Simulation summary

With DFT-r2SCAN, we obtain for K2MnH6(110) in #225 (d_slab = 11.4 Å) a net spin moment of 0.33 μ_B/atom.